Mo3Ir [Pm-3n], r2SCAN structure
functional: PBEsol
remark: the lattice has imaginary phonons at 295 K in one or more functionals
ρ₀λ product (constant mean free path approximation): 8.32 ×10⁻¹⁶ Ω m²

BaNi2P2 [I4/mmm], r2SCAN-optimized geometry
functional: LAK
resistivity–mean free path product for transport along a, constant-λ approximation: 8.18 ×10⁻¹⁶ Ω m²
resistivity–mean free path product for transport along c, constant-λ approximation: 27.0 ×10⁻¹⁶ Ω m²
resistivity times electron mean free path (same λ for all states, from the directional mean of the conductivity): 10.7 ×10⁻¹⁶ Ω m²

CaPtAl [Pnma], r2SCAN structure, axes b < a < c
functional: HSE06
resistivity–mean free path product for transport along a, constant-λ approximation: 17.4 ×10⁻¹⁶ Ω m²
resistivity–mean free path product for transport along b, constant-λ approximation: 10.1 ×10⁻¹⁶ Ω m²
resistivity–mean free path product for transport along c, constant-λ approximation: 35.4 ×10⁻¹⁶ Ω m²
resistivity times electron mean free path (same λ for all states, from the directional mean of the conductivity): 16.2 ×10⁻¹⁶ Ω m²

ZrTi2Ni9 [R-3m], r2SCAN-optimized geometry
functional: r2SCAN
resistivity–mean free path product for transport along a, constant-λ approximation: 63.8 ×10⁻¹⁶ Ω m²
resistivity–mean free path product for transport along c, constant-λ approximation: 30.6 ×10⁻¹⁶ Ω m²
resistivity times electron mean free path (same λ for all states, from the directional mean of the conductivity): 46.8 ×10⁻¹⁶ Ω m²

Mg4Rh7P6 [Im-3m], r2SCAN-optimized geometry
functional: HSE06
ρ₀λ product (constant mean free path approximation): 31.4 ×10⁻¹⁶ Ω m²

Au2ScAl [Fm-3m]
functional: TASK
remark: not checked against measurements; the lattice has imaginary phonons at 295 K in one or more functionals
ρ₀λ product (constant mean free path approximation): 10.1 ×10⁻¹⁶ Ω m²

BaRh2Si2 [P21/c], r²SCAN geometry, b < c < a setting
functional: PBEsol
resistivity times electron mean free path (same λ for all states, from the directional mean of the conductivity): 34.0 ×10⁻¹⁶ Ω m²

Ta2Se [P4/nmm], r2SCAN-optimized geometry
functional: r2SCAN + SOC
remark: without dispersion, so weakly bound layers or chains may lie too far apart
resistivity–mean free path product for transport along a, constant-λ approximation: 21.9 ×10⁻¹⁶ Ω m²
resistivity–mean free path product for transport along c, constant-λ approximation: 52.1 ×10⁻¹⁶ Ω m²
resistivity times electron mean free path (same λ for all states, from the directional mean of the conductivity): 27.1 ×10⁻¹⁶ Ω m²

ZrRu3C [Pm-3m], r2SCAN structure
functional: PBEsol
ρ₀λ product (constant mean free path approximation): 15.8 ×10⁻¹⁶ Ω m²

Ca2AgSi3 [Fmmm], r2SCAN-relaxed structure, a < b < c
functional: LAK
resistivity–mean free path product for transport along a, constant-λ approximation: 49.3 ×10⁻¹⁶ Ω m²
resistivity–mean free path product for transport along b, constant-λ approximation: 114 ×10⁻¹⁶ Ω m²
resistivity–mean free path product for transport along c, constant-λ approximation: 75.8 ×10⁻¹⁶ Ω m²
resistivity times electron mean free path (same λ for all states, from the directional mean of the conductivity): 71.0 ×10⁻¹⁶ Ω m²

δ-Pd2Al3 [P-3m1]
functional: LAK
remark: not checked against measurements
resistivity–mean free path product for transport along a, constant-λ approximation: 13.1 ×10⁻¹⁶ Ω m²
resistivity–mean free path product for transport along c, constant-λ approximation: 20.1 ×10⁻¹⁶ Ω m²
direction-averaged ρ₀λ product (constant mean free path approximation): 14.9 ×10⁻¹⁶ Ω m²

SrIrIn4 [Pmma], r²SCAN geometry, b < c < a setting
functional: r2SCAN
resistivity–mean free path product for transport along a, constant-λ approximation: 36.8 ×10⁻¹⁶ Ω m²
resistivity–mean free path product for transport along b, constant-λ approximation: 21.3 ×10⁻¹⁶ Ω m²
resistivity–mean free path product for transport along c, constant-λ approximation: 40.0 ×10⁻¹⁶ Ω m²
resistivity times electron mean free path (same λ for all states, from the directional mean of the conductivity): 30.3 ×10⁻¹⁶ Ω m²